Calculations on Cu substituting for Si at the Σ5 (210)[001] symmetric tilt grain boundary in fluorite NiSi₂ (substituting on the most compressed Si site, one solute atom per 1.30 nm²) with r²SCAN (remark: not checked against measurements) yield an energy of the segregated solute minus that of the solute on a substitutional site in bulk NiSi₂ of 0.62 eV.